Task: estimate the hybrid DFT (HSE06) result for rhombohedral double perovskite Ba2BiSbO6.
Answer: calculated VBM–CBM gap 2.87 eV

Task: estimate the DFT (r2SCAN) result for MnFeCo2 (P4/mmm).
Answer: D_calc 8.28 g/cc, energy relative to competing phases 15 meV/atom, cohesive energy 4.53 eV atom⁻¹ and density of states at the Fermi level 0.31 per eV per atom

Task: estimate the DFT (r2SCAN) result for Ca2YBiO6 (P2_1/c).
Answer: shear modulus G 70 GPa and elastic modulus 179 GPa

Task: estimate the DFT (r2SCAN) result for Ca2VWO6 (P2_1/c).
Answer: shear modulus G 92 GPa and elastic modulus 233 GPa